non-crystalline InGaZnO4, O atom (bonded to 1 Ga and 3 Zn; to 1 Ga and 2 Zn without the defect; 2.87 Å from the defect) at interstitial H (charge +1; as a hydroxyl; nearest metals In at 2.5 Å, Zn at 2.5 Å, Zn at 2.5 Å, Ga at 2.8 Å and Zn at 3.1 Å)
functional: LAK on r2SCAN geometries
remark: such values missed their lab check; a learned potential made the glass
¹⁷O quadrupole coupling constant (C_Q): 3.59 MHz

amorphous mixed oxide of indium, gallium and zinc in the atomic proportions 1:4:1, O atom (bonded to 3 Ga; 2.45 Å from the defect) at an O vacancy holding two H (charge +2; as one H on metal and a hydroxyl; the missing O was bonded to 1 In, 1 Ga and 2 Zn; nearest metals Zn at 1.9 Å, Zn at 2.0 Å, Ga at 2.2 Å, In at 2.4 Å and Ga at 3.5 Å)
functional: LAK on r2SCAN geometries
remark: such values missed their lab check; a learned potential made the glass; the structure isn't a minimum in HSE06
¹⁷O quadrupole coupling constant (C_Q): 4.41 MHz

a-In-Zn-O (cation ratio In:Zn = 1:2), O atom (neighbours In at 2.05 Å (which has 4 O), In at 2.20 Å (6 O), In at 2.45 Å (6 O), In at 2.49 Å (6 O); 2.19 Å from the defect) at an O vacancy (charge +2; the missing O was bonded to 2 In and 2 Zn; nearest metals In at 2.2 Å, Zn at 2.2 Å, In at 2.3 Å, Zn at 2.8 Å and Zn at 3.4 Å)
functional: r²SCAN
remark: such values missed their lab check; a learned potential made the glass
¹⁷O quadrupole coupling constant (C_Q): 4.74 MHz
η_Q: 0.46

amorphous In-Ga-Zn oxide (In:Ga:Zn = 1:1:2), O atom (bonded to 2 In, 1 Ga and 1 Zn at 1.96 to 2.18 Å), defect-free, quenched sample 7
functional: LAK on r2SCAN geometries
remark: such values missed their lab check; a learned potential made the glass
¹⁷O quadrupole coupling constant (C_Q): 3.10 MHz

amorphous Ga2O3, O atom (bonded to 3 Ga; 3.89 Å from the defect) at interstitial H (charge -1; as a hydroxyl; nearest metals Ga at 2.3 Å, Ga at 2.3 Å, Ga at 2.4 Å, Ga at 2.5 Å and Ga at 2.9 Å)
functional: LAK on r2SCAN geometries
remark: such values missed their lab check; a learned potential made the glass; metals trap two of the electrons; includes a lasting rearrangement of the glass
¹⁷O quadrupole coupling constant (C_Q): 5.09 MHz

a-In-Zn-O (cation ratio In:Zn = 2:1), O atom (bonded to 3 In and 1 Zn; 2.97 Å from the defect) at interstitial H (charge -1; as a hydroxyl; nearest metals In at 2.4 Å, In at 2.5 Å, In at 2.6 Å, Zn at 2.6 Å and In at 2.9 Å)
functional: HSE06 on r2SCAN geometries
remark: such values missed their lab check; a learned potential made the glass; the structure isn't a minimum in HSE06; it may ionize in a larger cell; metals trap two of the electrons, and in HSE06 such forms are almost never as stable as charge +1; includes a lasting rearrangement of the glass; the sign means little, as η is near 1
¹⁷O quadrupole coupling constant (C_Q): 1.79 MHz

a-In-Ga-O (cation ratio In:Ga = 1:1), O atom (bonded to 2 In and 1 Ga at 1.89 to 2.16 Å), non-defective cell, melt-quench realization 5
functional: LAK on r2SCAN geometries
remark: such values missed their lab check; a learned potential made the glass
¹⁷O quadrupole coupling constant (C_Q): 5.49 MHz

a-In-Zn-O (cation ratio In:Zn = 1:5), O atom (bonded to 2 In and 2 Zn at 1.95 to 2.37 Å), non-defective cell, melt-quench realization 4
functional: LAK on r2SCAN geometries
remark: such values missed their lab check; a learned potential made the glass
¹⁷O quadrupole coupling constant (C_Q): -2.01 MHz

amorphous In-Ga oxide (In:Ga = 2:1), O atom (bonded to 3 In and 1 Ga at 1.96 to 2.25 Å), defect-free, quenched sample 5
functional: r2SCAN with semicore states
remark: such values missed their lab check; a learned potential made the glass
¹⁷O quadrupole coupling constant (C_Q): -2.13 MHz

amorphous In-Ga-Zn oxide (In:Ga:Zn = 1:2:1), O atom (bonded to 2 In, 1 Ga and 1 Zn; 2.76 Å from the defect) at an O vacancy holding two H (charge 0; as two H on metals; the missing O was bonded to 1 In, 1 Ga and 1 Zn; nearest metals Zn at 1.8 Å, Ga at 2.1 Å, In at 2.6 Å, Ga at 3.1 Å and Ga at 3.2 Å)
functional: LAK on r2SCAN geometries
remark: such values missed their lab check; a learned potential made the glass
¹⁷O quadrupole coupling constant (C_Q): 4.24 MHz

a-In-Ga-O (cation ratio In:Ga = 3:1), O atom (neighbours In at 2.10 Å (which has 4 O), In at 2.17 Å (4 O), In at 2.18 Å (6 O), In at 2.25 Å (7 O); 2.7 Å from the defect) at an O vacancy (charge 0; the missing O was bonded to 4 In; nearest metals In at 1.7 Å, In at 2.2 Å, In at 2.4 Å, In at 2.8 Å and In at 3.3 Å)
functional: LAK on r2SCAN geometries
remark: such values missed their lab check; a learned potential made the glass; it may ionize in a larger cell
¹⁷O quadrupole coupling constant (C_Q): 1.16 MHz
η_Q: 0.60

amorphous mixed oxide of indium, gallium and zinc in the atomic proportions 1:3:6, O atom (bonded to 1 Ga and 2 Zn; 3.22 Å from the defect) at an O vacancy holding one H (charge +1; as H on metal; the missing O was bonded to 1 Ga and 3 Zn; nearest metals Zn at 1.8 Å, Zn at 1.8 Å, Zn at 2.7 Å, Zn at 2.9 Å and Ga at 2.9 Å)
functional: LAK on r2SCAN geometries
remark: such values missed their lab check; a learned potential made the glass; includes a lasting rearrangement of the glass
¹⁷O quadrupole coupling constant (C_Q): 4.03 MHz